[ωB97M-V//ωB97X-D3(BJ)] SiF3⁻ formation through loss of neutral OH in DEA to gaseous SiF3(OH) (remark: not checked against measurements): thermochemical onset at 0 K = 3.42 eV
[transition-state theory on r2SCAN+rVV10] clean Ru(0001) surface, (cyclopentadienyl)tris(dimethylamido)hafnium adsorbed on a full inhibitor layer of 1,2,4-triazole (bound by triazole → C2H3N3*; 3.8 per nm²), 1.57 nm² surface unit cell (remark: not checked against measurements; with estimated vibrations): Arrhenius desorption activation energy of the intact molecule at 250 °C = 0.87 eV, log10 of the pre-exponential for desorption of the adsorbed molecule without reaction, in s⁻¹, at 250 °C = 19.1, common logarithm of k_des in s⁻¹ for the molecularly adsorbed species leaving intact at 150 °C = 8.8, common logarithm of k_des in s⁻¹ for the molecularly adsorbed species leaving intact at 250 °C = 10.8, common logarithm of k_des in s⁻¹ for the molecularly adsorbed species leaving intact at 350 °C = 12.1
[r2SCAN with spin–orbit coupling + Boltzmann transport with a constant relaxation time] LuCuAs2 (P4/nmm), r2SCAN structure (remark: the same calculation in r2SCAN missed its lab check on Hall coefficients for a constant mean free path; the mean Hall coefficient's sign depends on the scattering that is assumed; so anisotropic that a polycrystal's value can lie far from the mean): ordinary low-field Hall coefficient RH for B ∥ a at 295 K (negative for electrons) = -12.3 ×10⁻¹⁰ m³/C, ordinary Hall coefficient R0 in the low-field limit (T = 295 K, H ∥ c, negative for electrons) = 0.294 ×10⁻¹⁰ m³/C, orientation-averaged normal Hall coefficient at 295 K (low field, negative for n-type conduction) = -8.12 ×10⁻¹⁰ m³/C
[scalar-relativistic r2SCAN] an isolated pair of neutral F and Te atoms, lowest electronic state found, spin-unrestricted: ⟨S²⟩(R = 1.1 Å) = 0.76, ⟨S²⟩(R = 1.2 Å) = 0.76, ⟨S²⟩(R = 1.3 Å) = 0.76, ⟨S²⟩(R = 1.4 Å) = 0.76, ⟨S²⟩(R = 1.5 Å) = 0.76, ⟨S²⟩(R = 1.6 Å) = 0.76
[B3LYP-D4/C-PCM] third transition state in the aqueous cleavage of the Si-N bond of SiF3-N(SiH3)2 (a cluster model of silicon nitride) by HO2⁻ (keeping its O-O bond), 3 further explicit waters, etchant at 1 mol/L, associative path; at this point: 4 H transfers: Si–N_LG distance (LG: leaving group) = 1.896 angstrom, magnitude of the imaginary vibrational frequency = 522 cm^-1
[transition-state theory on ωB97M-V//r2SCAN+rVV10] amorphous Al2O3 with 7.2 OH per nm², reaction OH* + tBuCOOH → O2CtBu* + H2O (tBuCOOH = pivalic acid), 1.11 nm² cell, gas at 10 Pa (remark: r2SCAN+rVV10 missed its lab check on sticking probabilities; includes a surface proton's move; one patch of a glass that a learned potential made; the slab has a lower form; with estimated vibrations): log10 of the surface reaction rate constant relative to the adsorbed state, k in s⁻¹, T = 250 °C = 9.9
[HSE06] polar o-HfO2 with 12.5% of the cations replaced by Te, cell and ions relaxed to zero stress, single Hf28Te4O64 SQS cell, single-domain state, 1 along the long axis, 3 along P measured from the fluorite phase (remark: not checked against measurements): piezoelectric modulus d31 = -4.2 pm/V, piezoelectric modulus d32 = -0.9 pm/V, piezoelectric modulus d15 = -7.3 pm/V, piezoelectric modulus d24 = 6.0 pm/V
[PBEsol ΔSCF on r2SCAN+rVV10 geometries] a-InGaZnO4 (6.9 OH/nm²), N atom (bonded to 2 C and Zr; accepting an H bond from O; one of 3 alike) of intact adsorbed Zr(NMe2)4, adsorbate coverage of 0.86 per nm² (remark: its lab check passed, but had no case like this; one small patch, and a learned potential made the glass; the surface is metastable, as it has a lower form; at best metastable, as a reacted form is lower): N 1s binding energy (referenced to the vacuum level of the adsorbate-free surface, calibrated to one measured line) = 402.77 eV
[ωB97M-V/SMD//B3LYP-D4] aqueous cleavage of the Ge-Si bond of GeH-Si at a corner of a ten-atom cage cut from silicon and capped with H, as on a (111) face, with Si elsewhere (a cluster model of SiGe) by water, in neat water with 3 additional explicit waters, direct route without adduct formation (remark: this method missed its lab check; ωB97M-V's barriers for Ge and SiGe are far above those from measured etch rates): ΔG‡(25 °C, largest rise from reactants or any earlier minimum) = 195.2 kJ mol⁻¹, log10 of the Eyring rate constant per bond (s⁻¹) in pure water at 25 °C = -21.4
[LAK + Boltzmann transport] H-covered fluorite NiSi2(111) (Si-terminated substrate, 8.0 adatoms per nm², randomly placed and annealed), averaged over 2 configurations, as-cleaved spacing of 0.78 Å between the top layer and the next (Ni) layer, 151 Å² surface cell (remark: the same calculation in r2SCAN missed its lab check on pure metals): fraction of drift momentum lost in surface scattering, 1 - p (0 if specular) = 0.633, excess resistivity × film thickness per surface, thick-film limit = 19.83 μΩ cm nm
[RPBE//r2SCAN+rVV10] dimerized Si0.5Ge0.5(100)-2×1 with one H adsorbed at each end of every dimer, reaction Si-H* + Ti(OiPr)4 → Si-Ti(OiPr)3* + iPrOH (ligand exchange on a hydrogen-ended surface), surface cell area 1.22 nm² (remark: not checked against measurements; one random arrangement of the alloy): overall reaction barrier, maximum energy rise from any state to a subsequent state, including product desorption = 1.76 eV
[r2SCAN on r2SCAN+rVV10 geometries] a-C:H with a hydrogen content of 36 at.% (simulation cell C96H54), one HF molecule, most stable site in a single supercell, center 2.6 Å from the nearest unperturbed host atom, shortest guest–host distance d(H–C) = 1.90 Å (remark: not checked against measurements; the glass is a bond-switching model): E_sol (vs. free gas, < 0 if bound) = -0.47 eV
[r²SCAN] ZrB2 (No. 191), AlB2-type, (10-11)[-12-10] shear, other stress components relaxed: minimum acoustic wave modulus ρv_min² (24.5% shear strain) = 42.1 GPa
[rev-vdW-DF2] AlH3* → AlH2* + H* on Al/Ir-terminated IrAl(110) (remark: this method missed its lab check): transition-state energy relative to the gas-phase reactant = -3.61 eV
[r2SCAN+rVV10] tantalum (110) surface with a quarter of its top-layer atoms replaced by silver (remark: the added element's arrangement is assumed): εd − EF of surface-layer Ag = -4.89 eV, εd − EF of surface-layer Ta = 1.05 eV
[ωB97M-V/SMD//B3LYP-D4 with 12 explicit outer waters plus a DLPNO-CCSD(T) correction found without them] [HfF3(OH)3]²⁻ + HF ⇌ [HfF4(OH)2]²⁻ + H2O in water (remark: not checked against measurements, and ωB97M-V/SMD's mean absolute error on binding constants is 1.8 log units): log_10 K (25 °C) = 9.6
[r²SCAN] tetragonal perovskite BaTiO3, Cr substituting for Ti (CrTi) (remark: the perfect host is probably unstable at 0 K): chromium Bader net charge at a total defect charge of +2 = 2.24 e, chromium Bader net charge at a total defect charge of +1 = 2.15 e, chromium Bader net charge at a total defect charge of 0 = 2.03 e, chromium Bader net charge at a total defect charge of -1 = 1.86 e
[r²SCAN] P42/nmc tetragonal Hf0.5Zr0.5O2, Ga on 6.25% of cation sites, compensating O vacancies on 1.56% of O sites, fully relaxed, single Hf15Zr15Ga2O63 SQS (remark: not checked against measurements; the tetragonal cell has distorted in this method): smallest of the three pseudocubic lattice parameters = 5.067 angstrom, length of the middle pseudocubic axis = 5.078 angstrom, longest pseudocubic lattice parameter = 5.206 angstrom
[transition-state theory on optB88-vdW//r2SCAN+rVV10] amorphous SiO2 with 4.1 OH per nm², carrying the product of O-H* + Ru(EtCp)(dmpd) → O-Ru(EtCp)* + Hdmpd, reaction Ru(EtCp)* + H2 → RuH(EtCp)* + H* (with that H on an atom that held the fragment), 1.45 nm² surface unit cell, gas-phase pressure of 10 Pa (remark: not checked against measurements; one patch of a glass that a learned potential made; the precursor's own reaction is doubtful; the product can fall back, so it assumes a further step that takes 1 s; the product is barely a minimum; the reference surface isn't in its lowest form; the reference surface relaxed to a lower form; the slab has a lower form): log10 of net reaction events per site per second at 150 °C, disregarding competing reactions = -18.2, log10 of net reaction events per site per second at 250 °C, disregarding competing reactions = -16.8, log10 of net reaction events per site per second at 350 °C, disregarding competing reactions = -15.8, log10 of net reaction events per site per second at 450 °C, disregarding competing reactions = -15.1
[HSE06 on r2SCAN+rVV10 geometries] stack of α-In2Se3-type Ga2Se3 (fourfold side down), α-In2Se3-type Ga2Se3 (fourfold side up) and α-In2Se3-type Ga2Se3 (fourfold side down) (bottom to top) in AbBcA BaCcB CaAbC stacking, registry given bottom first, anions in caps (remark: not checked against measurements): average electrostatic potential at the atoms of layer 2 relative to those of layer 1 (layers numbered from the bottom) = 35.1 mV, average electrostatic potential at the atoms of layer 3 relative to those of layer 2 (layers numbered from the bottom) = -19.8 mV
[r2SCAN molecular dynamics] initially bare TiN(100), then modified (N replaced by 3 F: 5.6 per nm²), recoil ejection of F from the surface, single recoil event of 8.328 eV, F knocked outward at 0° to the surface normal, starting 0.02 Å below the highest atom, 1 F-Ti bond to the substrate, 0.71 nm² supercell at 0 K (remark: the fragment may still share charge with the slab where its flight was stopped): normal translational energy En of F at time 5.93 fs = 7.69 eV, normal translational energy En of F at time 12.25 fs = 6.30 eV, normal translational energy En of F at time 18 fs = 5.09 eV, normal translational energy En of F at time 25.59 fs = 3.89 eV, normal translational energy En of F at time 33.98 fs = 3.02 eV, normal translational energy En of F at time 44.7 fs = 2.41 eV
[rev-vdW-DF2] AlCl3(ads) on θ-CuAl2(001) (Al-term., 21.9 Cu/nm² preadsorbed), 1.46 nm² surface supercell (remark: the surface itself rearranges; the layer rearranges into a lower form than its reference; an adsorbed state may be short-lived; the layer has a lower arrangement that the search missed; the layer is metastable): shortest Al-Cu distance (adsorbate Al, surface Cu) = 2.47 angstrom, shortest Cl-Cu distance (adsorbate Cl, surface Cu) = 2.36 angstrom, largest Al-Cl bond length inside the adsorbate = 2.24 angstrom
[GGA-PBEsol] isolated Al adatom on an (311)-oriented fcc Al surface, in a larger supercell of 132 lattice sites, no surface reconstruction (remark: not checked against measurements): formation energy with respect to the bulk = 0.29 eV
[transition-state theory on r2SCAN-D4//PBE0-D3(BJ)] the gas-phase reaction GaMe2(nPr) → GaHMe2 + propene (remark: not checked against measurements): log10 of the high-pressure-limit rate constant in s⁻¹ at 200 °C = -1.1, log10 of the high-pressure-limit rate constant in s⁻¹ at 300 °C = 1.4, log10 of the high-pressure-limit rate constant in s⁻¹ at 400 °C = 3.1
[B2GP-PLYP-D3(BJ)//ωB97X-D3(BJ)] the gas-phase ion-pair formation e⁻ + CrO2H(OiPr) → CrO2(OiPr)⁺ (rearranged) + H⁻ + e⁻ (remark: not checked against measurements): thermochemical onset at 0 K = 9.83 eV
[PBEsol on HSE06 geometries] zinc-blende InP (No. 216), O substituting for P (OP), charge state 0, total spin 1/2, approximate point group Td (-43m): total spin population on the In atoms = 0.45 electrons, total spin population on the O atoms = 0.09 electrons, total spin population on the P atoms = 0.45 electrons
[r2SCAN-D4//PBE0-D3(BJ)] gas-phase reaction Cu(OEt) → CuH + MeCHO (remark: not checked against measurements): enthalpy of reaction at 298 K = 57.4 kJ mol⁻¹
[scalar-relativistic r2SCAN] isolated neutral Co–Rb diatomic system, classical trajectories on the repulsive branch of the lowest potential curve found, at the stated c.m. energy (remark: not checked against measurements): cross section for momentum transfer at an energy of 100 eV = 3.68 Å², cross section for momentum transfer at an energy of 300 eV = 2.35 Å², cross section for momentum transfer at an energy of 1000 eV = 1.33 Å², cross section for momentum transfer at an energy of 3000 eV = 0.677 Å²
[PBEsol on r2SCAN geometries] Nb (No. 229), Ti impurity (remark: the same calculation in r2SCAN missed its lab check on differences between solutes): activation energy for vacancy-mediated diffusion at equilibrium, referenced to the most stable site = 3.31 eV
[optB88-vdW//rev-vdW-DF2] Al(CH3)ClF(a) → Al(CH3)F(a) + Cl(a) on the Al-terminated (110) face of Al3Ta (remark: this method puts whole depositions too far uphill): reaction energy relative to isolated adsorbed species, without coadsorbate interactions = 0.52 eV
[r²SCAN] beta-Ga2O3 (C2/m), vacancy of O, on the O site with 3 Ga neighbours at a mean 1.91 Å, net spin 1 μB at charge +1 and 0 μB at charge 0, in a metastable form at charge 0 (remark: one charge is never the lowest (negative U); such barriers missed their lab check, and real ones can be far lower): Marcus-theory energy barrier to electron capture, initial charge +1 = 0.00 eV
[harmonic transition-state theory on rev-vdW-DF2] Al–Cl scission step Al(C5H7O2)Cl* → Al(C5H7O2)* + Cl* (C5H7O2 = acetylacetonate) on Al/Co-terminated CoAl(110), acac: acetylacetonate (remark: this method missed its lab check on barriers; the program warned about an electronic state): decadic logarithm of the forward rate coefficient in s⁻¹ at 200 °C = 9.5, decadic logarithm of the forward rate coefficient in s⁻¹ at 300 °C = 10.5, decadic logarithm of the forward rate coefficient in s⁻¹ at 400 °C = 11.2